First-principles data

[r2SCAN meta-GGA] an O vacancy with added NH near the interface of HfO2/SiO2 on Si0.75Ge0.25(001) strained to Si, 0.1 Å into the amorphous SiO2 from interface 1, the upper (001) face of Si0.75Ge0.25 against SiO2 (remark: one site in one model; shallow levels aren't counted): charge state stable throughout the band gap of Si0.75Ge0.25 = 0.00 e